{"compound": "Ba3SrS4", "space_group": "Pm-3m", "method": "DFT (PBE)", "highest Gamma-point phonon wavenumber of the calculated cell [cm⁻¹]": 187.4, "enthalpy of mixing ΔH_mix from the Fm-3m end members SrS and BaS [meV/atom]": 24.73}
{"compound": "HfZr3Se7S", "space_group": "C2, no. 5", "method": "GFN1-xTB (tight binding)", "incompressibility [GPa]": 40}
{"compound": "Pt3Au2Cu", "space_group": "C2/m, no. 12", "method": "MACE-MPA-0 (machine-learned potential)", "volume per atom [Å3/atom]": 16}
{"compound": "Y2ScInN4", "space_group": "C2/m", "method": "DFT (PBE)", "harmonic mean of the directional hole effective masses [mₑ]": 0.580}
{"compound": "RuCoSi2 (100) surface", "space_group": "P21, no. 4", "system": "slab thickness = 9.1 Å", "method": "DFT (PBEsol)", "surface energy γ [J/m^2]": 2.7}
{"compound": "HfO2 (100) surface", "space_group": "P42/nmc, no. 137", "system": "slab thickness = 3.6 Å", "method": "DFT (PBE)", "VBM depth below vacuum [eV]": 6.4}
{"compound": "MgTiNi2Bi2", "space_group": "R3m", "method": "DFT (PBE)", "remark": "doubtful: the gap is so narrow that the bands may be crossed or inverted", "calculated smallest direct gap [eV]": 0.369}
{"compound": "FeNiGeSi (100) surface", "space_group": "P21, no. 4", "system": "slab thickness = 4.5 Å", "method": "PBE+rVV10L", "remark": "doubtful", "E_vac − E_CBM [eV]": 4.7}
{"compound": "NbPS (001) surface", "space_group": "Immm, no. 71", "system": "slab thickness = 12.0 Å", "method": "optB88-vdW", "density of electronic states g(E) within roughly 0.2 eV on either side of the Fermi level [states/eV per atom]": 0.312}
{"compound": "NbWSe2Te2", "space_group": "P3m1, no. 156", "system": "Mo dopant on a W site, 1 out of 4", "method": "PBE+D3(BJ)", "remark": "doubtful", "density of electronic states g(E) within roughly 0.4 eV on either side of the Fermi level [states/eV per atom]": 0.459}
{"compound": "zinc-blende InSb", "space_group": "F-43m", "system": "(110) surface, 4.7 Å film", "method": "TPSS", "remark": "doubtful: it includes the strain energy of another functional's geometry", "surface energy γ [J/m^2]": 0.3}
{"compound": "Si8CGe7", "space_group": "P1, no. 1", "system": "neutral Si monovacancy (site 4 of 4), 32-atom host supercell", "method": "DFT (r2SCAN)", "largest displacement of a host atom [Å]": 0.492}
{"compound": "RhMnS4 (010) surface", "space_group": "P21/c, no. 14", "system": "slab thickness = 5.5 Å", "method": "DFT (PBEsol)", "remark": "doubtful", "surface energy γ [J/m^2]": 1.2}
{"compound": "MgZnCd2O4", "space_group": "Pm, no. 6", "method": "DFT (PBEsol)", "longitudinal sound velocity vl (polycrystalline) [km s⁻¹]": 5.215, "transverse acoustic velocity vT in polycrystalline form [km s⁻¹]": 2.191, "Debye characteristic temperature from elastic data [K]": 306.7}
{"compound": "WMo3SeTe7", "space_group": "P3m1, no. 156", "system": "P dopant on a Te site (site 5 of 7), 1 out of 28", "method": "rVV10", "remark": "doubtful", "total spin magnetic moment of the cell [μ_B]": 0.104, "highest spin moment of any atom [μ_B]": 0.013}
{"compound": "V4MoWO16", "space_group": "C2, no. 5", "method": "DFT (LDA)", "average electron effective mass [mₑ]": 0.68}
{"compound": "ZrOS (001) surface", "space_group": "P213, no. 198", "system": "slab thickness = 11.5 Å", "method": "HSE06@PBE", "E_vac − E_CBM [eV]": 2.3}
{"compound": "wurtzite GaN", "space_group": "P63mc", "system": "(10-10) surface, 5.5 Å film", "method": "DFT (r2SCAN)", "VBM depth below vacuum [eV]": 6.0, "expt.": "GaN (P63mc): ionisation energy 7.5 eV (p-type; sum of electron affinity and band gap)"}
{"compound": "ZrTa2Nb3N6", "space_group": "Pm, no. 6", "method": "DFT (r2SCAN)", "volume per atom [Å3/atom]": 11}
{"compound": "Al3P2Sb", "space_group": "Imm2, no. 44", "method": "HSE06@PBE", "calculated E_gap [eV]": 1.3}
{"compound": "Sn3Ge3Si4", "space_group": "Imm2", "system": "Ga substituting for Si (site 1 of 4), 12.5% Ga", "method": "DFT (PBE)", "cell parameter a [Å]": 4.168, "lattice constant b [Å]": 4.141, "lattice parameter c [Å]": 30.08, "avg. dopant–NN distance (4 neighbors) [Å]": 2.574, "volumetric strain based on volume per atom [%]": 0.672}
{"compound": "Pb4S2SeTe", "space_group": "C2/m, no. 12", "method": "DFT (r2SCAN)", "smallest interatomic separation [Å]": 3.002}
{"compound": "AgCuAl2 (110) surface", "space_group": "P4mm, no. 99", "system": "slab thickness = 9.9 Å", "method": "WC", "calculated E_gap [eV]": 0.0}
{"compound": "LuScTa2O8", "space_group": "C2, no. 5", "system": "neutral Ta monovacancy (site 1 of 2), 24-atom host supercell", "method": "DFT (r2SCAN)", "total spin magnetic moment of the cell [μ_B]": 5, "highest spin moment of any atom [μ_B]": 1.111}
{"compound": "MnSbSe2I", "space_group": "C2/m", "system": "Sn substituting for Sb, 25% Sn", "method": "DFT (r2SCAN)", "total spin magnetic moment of the cell [μ_B]": 19, "highest spin moment of any atom [μ_B]": 4.403}
{"compound": "alpha-quartz GeO2 (0001) surface", "space_group": "P3121, no. 152", "system": "slab thickness = 13.3 Å", "method": "hybrid DFT (HSE06)", "calculated smallest direct gap [eV]": 5.282, "expt.": "bulk GeO2 (hexagonal, quartz type, P3121): band gap 6.6 eV"}
{"compound": "CuSnO2", "space_group": "P4mm, no. 99", "method": "DFT (LDA)", "remark": "doubtful: it relaxed to a cell whose proportions differ from the given one's by over 8%", "volume per atom [Å3/atom]": 14}
{"compound": "RbKCu2O4", "space_group": "Amm2", "system": "(010) surface, 7.0 Å film", "method": "PW91", "remark": "doubtful: the gap is so narrow that the bands may be crossed or inverted", "calculated smallest direct gap [eV]": 0.478}
{"compound": "NiAl6 (11-20) surface", "space_group": "R-3m, no. 166", "system": "slab thickness = 7.1 Å", "method": "DFT (PBEsol)", "density of electronic states g(E) within roughly 0.2 eV on either side of the Fermi level [states/eV per atom]": 0.462}
{"compound": "MgZnSe2 (11-20) surface", "space_group": "P3m1, no. 156", "system": "slab thickness = 4.1 Å", "method": "HSE06@PBE", "calculated E_gap [eV]": 3.9}
{"compound": "MgSe", "system": "(11-20) film, about 8 Å thick, with S for the outermost Se", "method": "DFT (r2SCAN)", "mean nearest-neighbour distance [Å]": 2.421, "z_max − z_min of the atomic positions [Å]": 6.222, "minimum distance d_min from a substitution site to any atom in the rest of the slab [Å]": 2.366}
{"compound": "ZrGe5N8", "space_group": "R-3m, no. 166", "system": "neutral N self-interstitial, 28-atom host supercell", "method": "AM05", "calculated largest spacing between adjacent energy levels near the Fermi level [eV]": 0.790, "calculated highest occupied to lowest unoccupied eigenvalue gap [eV]": 0.000}